Th₃Y₄KAs₆Te₂ (space group No. 194) by r2SCAN meta-GGA -> heat of formation -1.7 eV atom⁻¹